DFT results

HSE06-D3(BJ)//r²SCAN+rVV10 run on hydroxylated monoclinic ZrO2(-111), with 4.5 bridging OH per nm², reaction O-H* + MoOF4 → O-MoOF3* + HF, 1.33 nm² cell (remark: r2SCAN+rVV10 missed its lab check on barriers; a lower path may exist) finished: transition-state energy (relative to the separated reactants) = -2.35 eV
r²SCAN on r²SCAN+rVV10 geometries run on Si40O40N18C10H14 model of amorphous SiOCN with 11 at.% hydrogen, reaction Si-O + H2 → Si-H + H-O of one molecule with one Si-O bond, lowest found in a search over such bonds (remark: barely checked against measurements; the glass is a bond-switching model; probably about 0.2 eV too low, to judge by coupled cluster on molecules) finished: transition-state energy (relative to the free gas and the empty glass) = 1.80 eV